First-principles data

Formula & Space group & Case & experimental value & Method & Remark & Result \\
\hline
rhombohedral KGdS$_2$ & R-3m & - & - & SevenNet-0 (machine-learned potential) & - & ΔE$_f$ -1.9 eV atom⁻¹ \\
orthorhombic BaAg$_2$ZnGe & Imm2 & - & - & HSEsol & - & calculated E$_{gap}$ 0.0 eV \\
tetragonal YSc$_2$Pd$_3$ & P4/mmm & - & - & MACE-MPA-0 (machine-learned potential) & - & volume 19 Å3/atom \\
rhombohedral W$_2$Pd$_4$CdAu & R-3m & 2/2 superlattice & - & PET-OMAD-S (machine-learned potential) & - & volume 16 Å3/atom \\
CrCoCuIn & P4/mmm & 2 + 2 superlattice & - & PBEsol & - & magnetization M 0.9 μ_B/atom \\
orthorhombic Zr$_4$In$_2$AlGa & Cmmm & 2/2 superlattice & - & HSE06 & doubtful: the k-mesh, or the interpolation on it, may be too coarse & electronic DOS in a window of about ±0.4 eV centered on the Fermi energy 0.508 states/eV per atom \\
tetragonal BaMgCoGa$_2$ & P4/mmm & - & - & PBEsol+DMFT & - & largest lasting magnetic moment of any d shell in the paramagnetic regime 0.146 μB; max. instantaneous d moment 1.343 μB; quasi-particle mass in units of the bare band mass 1.172 \\
SrZn2Bi2 & I4/mmm & - & - & PET-OMat-S (machine-learned potential) & - & volume 28 Å3/atom \\
monoclinic Cd$_2$Ti$_4$SiC & P2/m & 1/1 superlattice & - & LDA & - & optical reflectivity at a wavelength of 589 nm 52.91 %; index of refraction at 589 nm 3.020; k at 589 nm 3.081; index of refraction at 193 nm 1.023; k at 193 nm 2.152 \\
cubic CdCoNiIn & F-43m & - & - & LDA & not the ground state & volume 14 Å3/atom \\
InSn & P4/nmm & 4 + 4 superlattice & InSn (phase not stated): band gap = 0 eV (a metal, no gap) & HSE12s & - & calculated E$_{gap}$ 0.0 eV \\
tetragonal SrCuGaN & P4/nmm & - & - & PET-MAD-S 1.6 (machine-learned potential) & - & polycrystalline shear modulus in the Voigt-Reuss-Hill approximation 33.79 GPa; E$_{Hill}$ 89.08 GPa; elastic stiffness constant C$_{11}$ 121.1 GPa; elastic stiffness constant C$_{12}$ 49.44 GPa; elastic stiffness constant C$_{13}$ 66.02 GPa; elastic stiffness constant C$_{33}$ 135.1 GPa \\
trigonal MgCo$_2$Zn$_3$SnSi & P3m1 & 1/1 superlattice & - & MACE-MPA-0 (machine-learned potential) & - & ΔE$_f$ -0.1 eV atom⁻¹ \\
tetragonal LaAg$_2$AlPb & I4mm & 3/3 superlattice & - & r2SCAN & - & electronic DOS in a window of about ±0.4 eV centered on the Fermi energy 0.438 states/eV per atom \\
tetragonal MgNd$_2$CoCd & P4/mmm & - & - & r2SCAN & doubtful: the cell isn't fully relaxed & volume 27 Å3/atom \\
Ag2BrI & - & sheet, two layers, turned 180°, I over Br & - & rev-vdW-DF2 & doubtful & CBM depth below vacuum 5.1 eV \\
orthorhombic MoWCr$_{10}$ & Pmmm & 1/1 superlattice & - & r2SCAN+rVV10 & doubtful: it includes the strain energy of another functional's geometry & ΔE$_f$ 0.3 eV atom⁻¹ \\
ZrPdGa & P63/mmc & - & - & r2SCAN & - & elastic stiffness constant C$_{33}$ 152.9 GPa; elastic stiffness constant C$_{44}$ 37.25 GPa; VRH Poisson's ratio 0.337; speed of sound (longitudinal, polycrystalline) 4.879 km/s; v$_t$ (polycrystal) 2.420 km/s; θ$_D$ from elastic constants 314.5 K \\
HfSnTe4 & P3m1 & 1 + 1 superlattice & - & PBEsol & - & volume 31 Å3/atom \\
tetragonal Ca$_2$CuZn$_4$Ge$_3$ & P-4m2 & - & - & r2SCAN+SOC & - & electronic DOS in a window of about ±0.4 eV centered on the Fermi energy 0.245 states/eV per atom \\
orthorhombic HfV$_2$P & Cmcm & - & - & PBEsol & - & ΔE$_f$ -0.9 eV atom⁻¹ \\
orthorhombic LaYIr$_2$Zn & Pmmn & 2/2 superlattice & - & r2SCAN & - & crystallographic density D$_x$ 10.72 g/cm^3; avg. NN distance r$_{NN}$ 2.735 Å; a 5.902 Å; b 8.467 Å; lattice parameter c 8.401 Å; mean La–neighbor distance (15 nearest neighbors) 3.335 Å \\
orthorhombic Y$_6$HfTiO$_2$ & Pmma & 2/2 superlattice & - & MACE-MPA-0 (machine-learned potential) & - & ΔE$_f$ -1.1 eV atom⁻¹ \\
tetragonal Rh$_6$CoNi & P4/mmm & 1/1 superlattice & - & PBEsol & - & spin polarization near the Fermi level 2.95 %; maximum site-projected spin moment 1.793 μB \\